With r²SCAN+rVV10, we obtain for P63/mmc Pr(0001) on Pm-3m VIr3(100) a work of separation of 4.12 J/m2, a shortest nearest-neighbor distance across the interface of 2.76 Å and a contact potential difference Φ(Pr) − Φ(VIr3) of -1.84 eV.
With r²SCAN+rVV10, we obtain for F-43m BeTe(110) on Fm-3m NaCl(100), fit 2 a work of separation of 0.201 J/m2, a shortest nearest-neighbor distance across the interface of 3.27 Å and an interface dipole Δ of 0.0725 eV.
Calculations on the AlB2-type ThNi2(10-10)/tetragonal GeO2(100) interface with r²SCAN+rVV10 (remark: this method failed a lab check: work of separation) yield a work of separation of 2.15 J/m2.
With r²SCAN+rVV10, we obtain for the tetragonal ZrS(001)/B1 CdO(100) interface (remark: this method failed a lab check: work of separation) a work of separation of 1.91 J/m2.
Calculations on the cubic Sr3SnO(100)/orthorhombic LaAsTe(001) interface with r²SCAN+rVV10 (remark: this method failed a lab check: work of separation) yield a work of separation of 1.27 J/m2.
Calculations on the hexagonal Co(10-11)/tetragonal Cu2CdSiTe4(110) interface with r²SCAN+rVV10 (remark: this method failed a lab check: work of separation) yield a work of separation of 1.70 J/m2.
With r²SCAN+rVV10, we obtain for the orthorhombic As2O5(110)/rhombohedral ZnTiO3(0001) interface, coincidence cell 2 a work of separation of 1.11 J/m2, a shortest nearest-neighbor distance across the interface of 1.81 Å and an interface dipole Δ of 1.70 eV.
Calculations on the tetragonal CuInSe2(101)/rhombohedral Al2O3(01-12) interface with r²SCAN+rVV10 yield a work of separation of 0.461 J/m2, a shortest nearest-neighbor distance across the interface of 2.17 Å and an interface dipole Δ of 0.361 eV.
Calculations on a film of cubic ZnSe(110) on tetragonal GeO2(110) with r²SCAN+rVV10 with HSE06 band edges yield a ΔE_v (ZnSe relative to GeO2) of 3.23 eV and a ΔE_c (ZnSe relative to GeO2) of 1.82 eV.
Calculations on the face-centered cubic Al(100)/chalcopyrite-type ZnSnSb2(100) interface with r²SCAN+rVV10 (remark: this method failed a lab check: work of separation) yield a work of separation of 0.924 J/m2.
With r²SCAN+rVV10, we obtain for the rhombohedral Ba3Nb2O8(01-12)/tetragonal Sr3Ti2O7(001) interface a work of separation of 0.709 J/m2, a shortest nearest-neighbor distance across the interface of 2.43 Å and an interface dipole Δ of 0.0129 eV.
Calculations on a film of HfO2(001) (Pbca) on orthorhombic ScAlN2(010) [wurtzite (10-10)] with r²SCAN+rVV10 with HSE06 band edges yield a ΔE_v (HfO2 relative to ScAlN2) of -2.63 eV and a ΔE_c (HfO2 relative to ScAlN2) of -0.830 eV.
Calculations on Mg2Ir5GaB2 (P4/mbm) with r2SCAN yield a magnetic moment of 0.00 Bohr magnetons per atom.
Calculations on the tetragonal CuAl2(110)/fcc Cu(100) interface with r²SCAN+rVV10 yield a work of separation of 3.09 J/m2, a shortest nearest-neighbor distance across the interface of 2.38 Å and a contact potential difference Φ(CuAl2) − Φ(Cu) of -0.0527 eV.
Calculations on the hexagonal ScB2(10-11)/tetragonal AlInP2(100) [zincblende (110)] interface, coincidence cell 2 with r²SCAN+rVV10 yield a shortest nearest-neighbor distance across the interface of 1.96 Å and an interface dipole Δ of -0.750 eV.
Calculations on P63/mmc Hf(0001) on Pnma ZrGe(110) with r²SCAN+rVV10 yield a work of separation of 3.06 J/m2, a shortest nearest-neighbor distance across the interface of 2.70 Å and a contact potential difference Φ(Hf) − Φ(ZrGe) of 0.921 eV.
With HSE06 with r²SCAN's spin-orbit shift, we obtain for a WTeS/PdS2 heterobilayer a calculated band gap of PdS2 of 2.21 eV and a calculated band gap of WTeS of 1.65 eV.
With r²SCAN+rVV10 with HSE06 band edges, we obtain for Fm-3m Au(110) on Pmn21 Cu2CdSiS4(010) (remark: this method failed a lab check: a barrier's change between two metals on one substrate) a Φ_Bn of 1.16 eV and a Φ_Bp of 1.19 eV.
Calculations on the antifluorite Na2Te(110)/cubic Ge(110) interface with r²SCAN+rVV10 yield a work of separation of 0.786 J/m2, a shortest nearest-neighbor distance across the interface of 2.76 Å and an interface dipole Δ of -1.42 eV.
Calculations on Pm-3m LuMg(100) on Fm-3m CrN(100) with r²SCAN+rVV10 with HSE06 band edges (remark: this method failed a lab check: a barrier's change between two metals on one substrate) yield a Φ_Bn of 0.553 eV and a Φ_Bp of 1.07 eV.
Calculations on a film of tetragonal BaHfN2(001) on cubic KMgF3(100) with r²SCAN+rVV10 with HSE06 band edges yield a ΔE_v (BaHfN2 relative to KMgF3) of 5.45 eV and a ΔE_c (BaHfN2 relative to KMgF3) of -2.20 eV.
Calculations on AlOCl on HfS2 with r²SCAN+rVV10 yield an E_bind of 11.6 meV Å⁻², a separation between the two sheets of 3.33 Å and an interface dipole Δ of -0.0838 eV.
Calculations on tetragonal Y2BiO2(001) on cubic Si(100) with r²SCAN+rVV10 with HSE06 band edges (remark: this method failed a lab check: a barrier's change between two metals on one substrate) yield a Φ_Bn of 0.818 eV and a Φ_Bp of 0.298 eV.
Calculations on a CF/HfS2 heterobilayer with HSE06 with r²SCAN's spin-orbit shift yield a calculated band gap of HfS2 of 2.01 eV and a calculated band gap of CF of 4.91 eV.
With HSE06 + spin-orbit coupling, we obtain for a Ga0.75In0.25As/Al0.125Ga0.875As0.25P0.75 heterostructure, coherently strained to (001)-oriented GaAs a ΔE_c (Al0.125Ga0.875As0.25P0.75 relative to Ga0.75In0.25As) of 0.354 eV, a ΔE_v (Ga0.75In0.25As relative to Al0.125Ga0.875As0.25P0.75) of 0.384 eV, a calculated band gap of Ga0.75In0.25As of 0.950 eV and a calculated band gap of Al0.125Ga0.875As0.25P0.75 of 1.69 eV.
With r²SCAN+rVV10, we obtain for the cubic SrMg(100)/orthorhombic Pd2B(010) interface a work of separation of 3.17 J/m2, a shortest nearest-neighbor distance across the interface of 2.42 Å and a contact potential difference Φ(SrMg) − Φ(Pd2B) of -1.13 eV.
Calculations on hexagonal TaB2(10-12) on cubic BP(110) with r²SCAN+rVV10 with HSE06 band edges (remark: this method failed a lab check: a barrier's change between two metals on one substrate) yield a Φ_Bn of 1.23 eV and a Φ_Bp of 0.722 eV.
Calculations on the SiGe(110)–Sn interface with r2SCAN yield a specific interface energy γ_i of 0.559 J/m2.
With r²SCAN+rVV10, we obtain for the body-centered cubic Li(110)/tetragonal NbRu(111) interface, coincidence cell 2 a work of separation of 2.78 J/m2, a shortest nearest-neighbor distance across the interface of 2.57 Å and a contact potential difference Φ(Li) − Φ(NbRu) of -1.19 eV.
With HSE06 + spin-orbit coupling, we obtain for In0.6875Ga0.3125As0.25P0.75/GaAs on AlAs(001) a ΔE_c (GaAs relative to In0.6875Ga0.3125As0.25P0.75) of 0.128 eV, a ΔE_v (In0.6875Ga0.3125As0.25P0.75 relative to GaAs) of -0.208 eV, a calculated band gap of In0.6875Ga0.3125As0.25P0.75 of 1.35 eV and a calculated band gap of GaAs of 1.27 eV.
With r²SCAN+rVV10, we obtain for the 3C-Ag(100)/rhombohedral TlBiTe2(10-14) interface a shortest nearest-neighbor distance across the interface of 2.81 Å and an interface dipole Δ of 0.133 eV.
With r2SCAN, we obtain for the (021) Y2Ga7 surface (C2/m) a γ_surf of 0.84 J/m2.